At the rev-vdW-DF2 level, Al(CH3CH(CH2)CH3)Br adsorbed on Al-terminated D023-ZrAl3(110) shows a shortest bond from adsorbate Al to surface Zr of 2.80 Å, a shortest bond from adsorbate Al to surface Al of 2.85 Å, a shortest bond from adsorbate Br to surface Al of 2.56 Å, a Al-Br bond length within the adsorbate of 2.57 Å, a Al-C bond length within the adsorbate of 1.99 Å and a longest C-C bond length within the adsorbate of 1.54 Å.